Calculated properties

## C11H14N4O7 (P-1, triclinic)
r²SCAN+rVV10 shifted to the HSE06 gap results
static index of refraction (electronic only): 1.85
electronic contribution to the dielectric constant: 3.41
refractive index n (λ = 589 nm): 1.97
static electronic birefringence: 0.447
optical anisotropy Δn (589 nm): 0.591
V_d: 6.5

## CuMgF5 (Immm, orthorhombic)
r²SCAN shifted to the HSE06 gap results
static index of refraction (electronic only): 1.67
electronic contribution to the dielectric constant: 2.78
refractive index n (λ = 589 nm): 1.74
static electronic birefringence: 0.219
optical anisotropy Δn (589 nm): 0.288
V_d: 12

## K2CaVF6 (Fm-3m)
r²SCAN+U shifted to the HSE06 gap results
static index of refraction (electronic only): 1.46
electronic contribution to the dielectric constant: 2.12
refractive index n (λ = 589 nm): 1.47
V_d: 75
threshold energy for direct absorption of 1 per micrometer: 5.50 eV
computed absorption threshold measured from the band-gap energy: 2.46 eV

## HgUBr3 (R-3, rhombohedral)
r²SCAN+rVV10 shifted to the HSE06 gap results
static index of refraction (electronic only): 2.01
electronic contribution to the dielectric constant: 4.04
refractive index n (λ = 589 nm): 2.13
static electronic birefringence: 0.067
optical anisotropy Δn (589 nm): 0.076
threshold energy for direct absorption of 1 per micrometer: 2.56 eV

## layered perovskite Rb2MgF4
r²SCAN shifted to the HSE06 gap results
static index of refraction (electronic only): 1.44
electronic contribution to the dielectric constant: 2.07
refractive index n (λ = 589 nm): 1.44
static electronic birefringence: 0.001
optical anisotropy Δn (589 nm): 0.001
V_d: 110

## BiS2 (C2/m, monoclinic)
r²SCAN shifted to the HSE06 gap + spin-orbit coupling results
static index of refraction (electronic only): 3.16
electronic contribution to the dielectric constant: 9.99
refractive index n (λ = 589 nm): 3.58
static electronic birefringence: 0.411
optical anisotropy Δn (589 nm): 0.451
threshold energy for direct absorption of 1 per micrometer: 1.65 eV

## VRuAs (F-43m)
r²SCAN shifted to the HSE06 gap results
static index of refraction (electronic only): 4.63
electronic contribution to the dielectric constant: 21.4
refractive index n (λ = 589 nm): 6.15
threshold energy for direct absorption of 1 per micrometer: 1.93 eV
computed absorption threshold measured from the band-gap energy: 0.77 eV
threshold energy for direct absorption of 10 per micrometer: 1.94 eV

## C12H12N2OS (P21)
r²SCAN+rVV10 shifted to the HSE06 gap results
static index of refraction (electronic only): 1.82
electronic contribution to the dielectric constant: 3.30
refractive index n (λ = 589 nm): 1.87
static electronic birefringence: 0.171
optical anisotropy Δn (589 nm): 0.198
V_d: 20

## BP4S3Br3 (P2_1/m, monoclinic)
r²SCAN+rVV10 shifted to the HSE06 gap results
static index of refraction (electronic only): 2.22
electronic contribution to the dielectric constant: 4.91
refractive index n (λ = 589 nm): 2.31
static electronic birefringence: 0.155
optical anisotropy Δn (589 nm): 0.184
V_d: 18

## Ga2SnBr6 (R3)
r²SCAN+rVV10 shifted to the HSE06 gap results
static index of refraction (electronic only): 2.10
electronic contribution to the dielectric constant: 4.40
refractive index n (λ = 589 nm): 2.20
static electronic birefringence: 0.031
optical anisotropy Δn (589 nm): 0.056
V_d: 13

## C3H16N2O8P2 (C2/c, monoclinic)
r²SCAN+rVV10 shifted to the HSE06 gap results
static index of refraction (electronic only): 1.56
electronic contribution to the dielectric constant: 2.45
refractive index n (λ = 589 nm): 1.57
static electronic birefringence: 0.021
optical anisotropy Δn (589 nm): 0.022
V_d: 87

## CaCo4(TeO3)4Cl2 (C2/c, monoclinic)
r²SCAN+U+rVV10 shifted to the HSE06 gap results
static index of refraction (electronic only): 2.01
electronic contribution to the dielectric constant: 4.02
refractive index n (λ = 589 nm): 2.06
static electronic birefringence: 0.109
optical anisotropy Δn (589 nm): 0.124
V_d: 24

## Cs4Rb3NaBr8 (R-3m, rhombohedral)
r²SCAN+rVV10 shifted to the HSE06 gap results
static index of refraction (electronic only): 1.63
electronic contribution to the dielectric constant: 2.64
refractive index n (λ = 589 nm): 1.65
static electronic birefringence: 0.003
optical anisotropy Δn (589 nm): 0.004
V_d: 37

## CsNpTeSe (R3m, rhombohedral)
r²SCAN+rVV10 shifted to the HSE06 gap results
static index of refraction (electronic only): 2.44
electronic contribution to the dielectric constant: 5.96
refractive index n (λ = 589 nm): 2.83
static electronic birefringence: 0.275
optical anisotropy Δn (589 nm): 0.714
threshold energy for direct absorption of 1 per micrometer: 1.91 eV

## C22H28I2N4O2PtS2 (P-1, triclinic)
r²SCAN+rVV10 shifted to the HSE06 gap results
static index of refraction (electronic only): 1.87
electronic contribution to the dielectric constant: 3.49
refractive index n (λ = 589 nm): 1.94
static electronic birefringence: 0.217
optical anisotropy Δn (589 nm): 0.240
V_d: 15

## CaMgSe2 (P4/mmm, tetragonal)
r²SCAN shifted to the HSE06 gap results
static index of refraction (electronic only): 2.39
electronic contribution to the dielectric constant: 5.72
refractive index n (λ = 589 nm): 2.56
static electronic birefringence: 0.002
optical anisotropy Δn (589 nm): 0.004
threshold energy for direct absorption of 1 per micrometer: 2.35 eV